Calculated properties

At the r²SCAN with spin-orbit coupling level, Cs₂MgTe₂ in P4₂/mcm shows a share of Rashba's pattern in the conduction edge's spins in r2SCAN of 0.00 % and a valley splitting of the valence edge in r2SCAN of 0.000 meV.

At the r²SCAN with spin-orbit coupling level, Zn₅In₄As₄Te₅ in Imm2 shows a share of Rashba's pattern in the conduction edge's spins in r2SCAN of 0.00 % and a valley splitting of the valence edge in r2SCAN of 0.000 meV.